Computed values

## methylated amorphous SiO2 with 2.8 Si-CH3/nm² and 1.4 OH/nm² (model of SiOCH), reaction [C4H12NSi]* + Ru(C6H6)(chd) → [C4H12NSi]Ru(C6H6)* + chd (Ru(C6H6)(chd) = (benzene)(1,3-cyclohexadiene)ruthenium) at a full inhibitor layer of bis(dimethylamino)dimethylsilane (bound by SiMe2(NMe2)2 + H* → SiC4H12N* + C2H7N; 0.7 per nm²), surface cell area 1.45 nm²
r2SCAN+rVV10 results
remark: not checked against measurements; from a constrained structure, not a true saddle; one patch of a glass that a learned potential made; the products lie above the transition state; the slab may have a lower form
apparent activation energy relative to the separated reactants: 1.72 eV

## Si(100)-(2×1), with one H on each dimer atom, Hf atom (in Cl3Hf; bonded to 3 Cl, and to Si of the surface) of the adsorbed product of the step Si-H* + HfCl4 → Si-HfCl3* + HCl, coverage 0.85 per nm²
PBEsol ΔSCF on r2SCAN+rVV10 geometries results
remark: its lab check passed, but had no case like this; its calibration, in a metal, may not carry over; the product may have lower forms; less sure, as electrons probably drifted into a level that the hole pulls down; less sure for a transition metal in a compound
BE(Hf 4f7/2) relative to E_vac of the surface prior to adsorption (single-line experimental calibration): 21.30 eV